With r2SCAN meta-GGA, we obtain for ZrAl3 (space group I4/mmm) (D0₂₃, shear on the (001) plane in the [110] direction, remaining stress components relaxed to zero) a bond length d of the most stretched Al–Al pair at a shear strain of 0% of 2.929 Å, a bond length d of the most stretched Al–Al pair at a shear strain of 1.4% of 2.945 Å, a bond length d of the most stretched Al–Al pair at a shear strain of 3.5% of 2.970 Å, a bond length d of the most stretched Al–Al pair at a shear strain of 7% of 3.017 Å, a bond length d of the most stretched Al–Al pair at a shear strain of 10.5% of 3.071 Å and a bond length d of the most stretched Al–Al pair at a shear strain of 14% of 3.130 Å.
With r2SCAN meta-GGA, we obtain for Ti2AlN (space group P63/mmc) (MAX-phase structure under uniaxial tensile stress along [2-1-10], lateral and shear stresses relaxed to zero) a spacing of the Al-Al neighbours stretched most by the load at 12.5% strain in tension of 3.348 Å, a spacing of the Al-Al neighbours stretched most by the load at 15% strain in tension of 3.423 Å and a spacing of the Al-Al neighbours stretched most by the load at 17.5% strain in tension of 3.497 Å.